DFT results

Formula	Symmetry	Theory	ρλ product along the least favorable axis [×10⁻¹⁶ Ω m²]
Au2Zn2Ga	Pmmn	r²SCAN	14.6
tetragonal Ni<sub>2</sub>FeGe	P4/mmm	r²SCAN	53.3